Simulation summary

Task: estimate the DFT-r2SCAN result for AgPdO(AsO4) (C2/c).
Answer: mean Bader charge on silver atoms 0.86 e, mean Bader charge on palladium atoms 1.53 e, mean Bader charge on arsenic atoms 2.75 e and mean Bader charge on oxygen atoms -1.03 e

Q: What does DFT-r2SCAN give for La4Rh2Ir (Fdd2, no. 43)?
A: The mean Bader charge on lanthanum atoms is 1.25 e, the mean Bader charge on rhodium atoms is -1.64 e and the mean Bader charge on iridium atoms is -1.71 e.

Q: What does DFT-r2SCAN give for ScZrIrAg (F-43m, no. 216)?
A: The mean Bader charge on scandium atoms is 1.61 e, the mean Bader charge on zirconium atoms is 1.61 e, the mean Bader charge on iridium atoms is -2.27 e and the mean Bader charge on silver atoms is -0.94 e.

Q: What does DFT-r2SCAN give for Bi3ReO8 (I213, no. 199)?
A: The mean Bader charge on bismuth atoms is 1.97 e, the mean Bader charge on rhenium atoms is 2.93 e and the mean Bader charge on oxygen atoms is -1.10 e.

Task: estimate the DFT-r2SCAN result for TaCoGa5 (P4/mmm, no. 123).
Answer: mean Bader charge on tantalum atoms 0.84 e, mean Bader charge on cobalt atoms -0.53 e and mean Bader charge on gallium atoms -0.06 e

Q: What does r2SCAN+U give for (NH4)2NaFeF6 (Fm-3m)?
A: The mean Bader charge on sodium atoms is 0.91 e, the mean Bader charge on iron atoms is 2.10 e, the mean Bader charge on nitrogen atoms is -1.13 e, the mean Bader charge on hydrogen atoms is 0.50 e and the mean Bader charge on fluorine atoms is -0.80 e.

Q: What does DFT-r2SCAN give for KHoBeF6 (P21/m)?
A: The mean Bader charge on potassium atoms is 0.91 e, the mean Bader charge on holmium atoms is 2.39 e, the mean Bader charge on beryllium atoms is 1.78 e and the mean Bader charge on fluorine atoms is -0.85 e.

Task: estimate the r2SCAN+U result for SrCuMgF6 (C2/c).
Answer: mean Bader charge on strontium atoms 1.76 e, mean Bader charge on copper atoms 1.45 e, mean Bader charge on magnesium atoms 1.79 e and mean Bader charge on fluorine atoms -0.83 e

Q: What does DFT-r2SCAN give for Y10Ga3Si3 (P-62m, no. 189)?
A: The mean Bader charge on yttrium atoms is 1.39 e, the mean Bader charge on gallium atoms is -2.31 e and the mean Bader charge on silicon atoms is -2.32 e.

Task: estimate the r2SCAN+U result for GeVF4 (Pmn21, no. 31).
Answer: mean Bader charge on germanium atoms 1.56 e, mean Bader charge on vanadium atoms 1.64 e and mean Bader charge on fluorine atoms -0.80 e

Q: What does r2SCAN+rVV10 give for CsLaGeSe4 (P21, no. 4)?
A: The mean Bader charge on cesium atoms is 0.82 e, the mean Bader charge on lanthanum atoms is 1.88 e, the mean Bader charge on germanium atoms is 1.00 e and the mean Bader charge on selenium atoms is -0.92 e.

Task: estimate the DFT-r2SCAN result for Bi2ScIrO8 (Cmmm, no. 65).
Answer: mean Bader charge on bismuth atoms 2.31 e, mean Bader charge on scandium atoms 2.15 e, mean Bader charge on iridium atoms 2.03 e and mean Bader charge on oxygen atoms -1.10 e

Task: estimate the DFT-r2SCAN result for Co2NbIn (P4/mmm, no. 123).
Answer: mean Bader charge on cobalt atoms -0.58 e, mean Bader charge on niobium atoms 1.01 e and mean Bader charge on indium atoms 0.15 e

Q: What does DFT-r2SCAN give for K5SbO5 (C2, no. 5)?
A: The mean Bader charge on potassium atoms is 0.82 e, the mean Bader charge on antimony atoms is 2.79 e and the mean Bader charge on oxygen atoms is -1.37 e.

Q: What does r2SCAN+U give for Mn5Si4O14 (P-1)?
A: The mean Bader charge on manganese atoms is 1.68 e, the mean Bader charge on silicon atoms is 3.32 e and the mean Bader charge on oxygen atoms is -1.55 e.

Task: estimate the r2SCAN+rVV10 result for Ca2PtGa (R3m).
Answer: mean Bader charge on calcium atoms 1.15 e, mean Bader charge on platinum atoms -2.07 e and mean Bader charge on gallium atoms -0.24 e